DFT results

| formula | space group | case | method | remark | result |
|---|---|---|---|---|---|
| Si-I | - | complex formed by the Li interstitial and B on a lattice site, charge 0, C3v symmetry, local vibrational mode: the 2nd highest of 2, 2-fold degenerate | DFT (r2SCAN) | - | wave number within the harmonic approximation 564 cm-1; harmonic vibrational frequency (64-site supercell, single k-point) 564 cm-1; ω_harm (defect B: ¹¹B → ¹⁰B) 584 cm-1 |
| gaseous Pd(CO)⁺ | - | doublet, cation of: carbonylpalladium | ωB97X-D3(BJ) | - | harmonic vibrational frequency of mode 1 of 4 (ascending order) 290 cm-1; harmonic vibrational frequency of mode 2 of 4 (ascending order) 291 cm-1; harmonic vibrational frequency of mode 3 of 4 (ascending order) 322 cm-1; harmonic vibrational frequency of mode 4 of 4 (ascending order) 2332 cm-1 |
| gaseous SbH2⁻ | - | singlet, anion of: antimony dihydride | ωB97X-D3(BJ) | - | harmonic vibrational frequency of mode 1 of 3 (ascending order) 843 cm-1; harmonic vibrational frequency of mode 2 of 3 (ascending order) 1880 cm-1; harmonic vibrational frequency of mode 3 of 3 (ascending order) 1885 cm-1 |
| amorphous HfO2 with 6.7 OH/nm² | - | band of the bend of OH bonded to Hf (mixed with the bend of OH bonded to two Hf; the higher in wavenumber of 2 such; one mode per cell), 1.2 nm² cell | rev-vdW-DF2 | such values missed their lab check in r2SCAN+rVV10; one small patch, and a learned potential made the glass | wave number (harmonic) 818 cm-1 |
| amorphous SiO2 with 4.1 OH/nm² | - | band of the antisymmetric deformation of CH3 bonded to C (2 modes per cell) at the reacting site after the step O-H* + Si(nPr)(OMe)3 → O-Si(nPr)(OMe)2* + MeOH, 1.5 nm² cell | DFT-PBEsol | such values missed their lab check in r2SCAN+rVV10; one small patch, and a learned potential made the glass; the product may have lower forms | intensity-weighted band center in the harmonic approximation 1424 cm-1 |
| otherwise H-covered Ge(001)-2×1, with its top layer of Si | - | band of the antisymmetric stretch of H bonded to two Si (one mode per cell) at the reacting site after the step Cl* + H* → HCl(g) (with both atoms from the first of two neighbouring top atoms that aren't dimerised (SiH-Cl and SiH-H); each site atom also has an outer H), 2.6 nm² cell | r2SCAN+rVV10 | the product may have lower forms | wave number (harmonic) 1618 cm-1; harmonic wavenumber with deuterium substituted for hydrogen 1152 cm-1 |
| AlN(10-10), with one NH2 on each top Al and one H on each top N | - | band of the symmetric N-H stretch of weakly hydrogen-bonded NH2 bonded to Al (4 modes per cell) at the reacting site before the step N-H* + Hf(NMe2)4 → N-Hf(NMe2)3* + HNMe2, 0.9 nm² cell | rev-vdW-DF2 | - | intensity-weighted band center in the harmonic approximation 3330 cm-1 |
| α-Al2O3 | R-3c | C on O's site next to interstitial H, charge +1, C1 symmetry, local vibrational mode: the 3rd highest of 3, a bend or wag of H across its bond to C | DFT (r2SCAN) | - | wave number within the harmonic approximation 1103 cm-1; harmonic frequency with ¹³C substituted for ¹²C at the defect C atom 1101 cm-1; harmonic frequency ω with an O atom 1.71 Å away from the defect's C labeled as ¹⁸O instead of ¹⁶O 1101 cm-1 |